Computed values

With r2SCAN+rVV10, we obtain for the reaction Si-O + NH3 → Si-NH2 + H-O of one molecule with one Si-O bond in Hf2Si2O5N2 in the amorphous state (at one 1.61 Å bond picked for a low transition state, with the attacked Si bonded to 3 O and 1 N, and the leaving O to 1 Si and 1 Hf at an angle of 166° to the bond) (remark: this method missed its lab check on reaction energies; a learned potential made the glass; other bonds change too; the search is unsure in glasses with a metal; the attacked bond doesn't fully break) a reaction energy (from the free gas and the empty glass, negative if favourable) of 0.33 eV. With r2SCAN+rVV10, we obtain for one N atom on free-standing monolayer h-BN with a four-atom hole (one N and its three neighbours) whose 6 rim atoms each carry one H (remark: not checked against measurements; roughly relaxed, and needn't be a minimum or a saddle) an energy relative to the free atom (held at the neck of the widest channel) of 0.42 eV. Calculations on polar orthorhombic (Pca21) HfO2 with La on 12.5% of the cation sites and compensating vacancies on 3.12% of the O sites (clamped to the polar phase's (111) plane at 0% biaxial strain, in its own lowest orientation, one quasi-random Hf28La4O62 cell) with r2SCAN+rVV10 (remark: not checked against measurements) yield a calculated band gap (counting any defect levels) of 4.46 eV. With GGA-PBEsol, we obtain for the band of the Ir-Si stretch of Si bonded to Ir and three Si (mixed with the motion of the slab's own bonds; one mode per cell) at the reacting site after the step Si-H* + Ir(acac)3 → Si-Ir(acac)2* + Hacac on H/Si(100)-(2×1) at 1 ML coverage (one H on each dimerized Si) (1.2 nm² cell) (remark: not checked against measurements; the product may have lower forms; less sure, as it couples to atoms that were held) an infrared intensity (per cell, field normal to the surface) of 19 km/mol.